At the r²SCAN level, the (10$\bar{1}$4) surface of Y$_2$ScO$_3$N (space group R3m, No. 160) (remark: may be polar) shows a surface energy of 1.53 J/m².

According to r²SCAN+rVV10, Co$_5$SiP$_2$ (space group P3, No. 143) has a density of 7.32 g/cm³, an energy above competing phases of 65 meV/atom, a cohesive energy of 5.02 eV/atom and a states at Fermi level of 0.38 per eV per atom.